Simulation summary

| crystal | symmetry | case | method | result | measured |
|---|---|---|---|---|---|
| NaInO₂ | R3̄m | - | HSE | calculated energy gap 3.6 eV | band gap 3.9 eV (powder) |
| RbSnBr₃ | Pmc2₁ | - | r²SCAN+rVV10 | average electron effective mass 0.24 m₀ | - |
| Cs₂NaBiBr₆ | I4/m | temperature: 300, bands: hse06, carriers: holes, doping: 19 | perturbation theory (r²SCAN) | high-frequency dielectric constant used as input to AMSET 3.4 | - |
| LaGaSi | I4₁md | - | r²SCAN | phonon-limited resistivity at 300 K along the most conductive direction (r2SCAN) 58.65 μΩ-cm; resistivity anisotropy ρ_max/ρ_min (r2SCAN) 1.21; ρph(77 K) from Ziman's resistivity formula 10.35 μΩ-cm; phonon-limited (1/ρ)(dρ/dT) at T = 300 K from r2SCAN 0.364 % per K; electron transport lifetime τtr at 300 K (Drude model, r2SCAN) 14.8 fs; plasma energy ħω_p (r2SCAN) 2.30 eV | - |
| ZnIn₂Se₄ | I4̄ | - | r²SCAN+rVV10 | static dielectric constant 10 | - |
| CaSn₂As₂ | P3̄m1 | - | HSE | cell volume per atom 28 Å^3/atom | - |
| Nd₃TaO₇ | C222₁ | temperature: 300 | Boltzmann equation in r²SCAN | average lattice thermal conductivity at 300 K (r2SCAN) 2.98 W m⁻¹ K⁻¹; lattice thermal conductivity along the least conductive direction at 300 K (BTE, r2SCAN) 2.08 W m⁻¹ K⁻¹; max-to-min anisotropy ratio of the phonon thermal conductivity at 300 K from r²SCAN BTE calculations 2.02; average frequency-normalised phonon broadening at 300 K at the r2SCAN level 3.3 %; Wigner coherence term as a fraction of the total lattice thermal conductivity at 300 K (r2SCAN, Boltzmann transport) 18 % | - |
| Zr₃TeSe | I4mm | - | r²SCAN | volumetric mass density 6.61 g/cm³; E_coh 5.39 eV/atom; N(EF) 0.345 per eV per atom | - |
| Ag3TiS4 | P-43m | - | GGA-PBEsol | net magnetization 0.0 μ_B/atom | - |
| MgCd2P2 | P-3m1 | - | HSE | calculated direct band gap 1.24 eV | - |
| CaGeAsBr₃ | P3m1 | - | r²SCAN+rVV10 | electron density-of-states effective mass 0.35 m₀; lightest principal electron mass 0.10 m₀; heaviest principal electron mass 16.86 m₀; energy of the next band above the CBM at the same k-point, relative to the CBM 2.85 eV; valence-band DOS effective mass 2.25 m₀; minimum eigenvalue of the hole effective-mass tensor 0.56 m₀ | - |
| NaSnAs | P6₃mc | - | r²SCAN+rVV10 | formation energy from the elements -0.4 eV/atom | - |
| RhGeSi₂As₃ | P1 | - | r²SCAN+rVV10 | cell volume per atom 19 Å^3/atom | - |
| RbKAu₂I₄ | I222 | - | r²SCAN+rVV10 | cell volume per atom 39 Å^3/atom | - |
| Ca₆ZrO₈ | Fm3̄m | - | r²SCAN | formation energy from the elements -3.3 eV/atom | - |
| KLaZr₂O₆ | Cm | - | r²SCAN | volumetric mass density 5.44 g/cm³; energy above the convex hull of competing phases 4 meV atom⁻¹; E_coh 6.79 eV/atom | - |